- gaseous TaS, name: tantalum monosulfide: ωB97X-D3(BJ) (remark: a ground state's spin is unsure) d(Ta–S) 2.099 angstrom
- gaseous Ta(SH)3⁺, doublet, cation of: tris(sulfanyl)tantalum: ωB97X-D3(BJ) centre-to-ligand Ta–S distance 2.289 angstrom, S–Ta–S interatomic angle 120 deg
- gaseous Ta(SH), name: (sulfanyl)tantalum: ωB97X-D3(BJ) (remark: a ground state's spin is unsure) d(Ta–S) 2.299 angstrom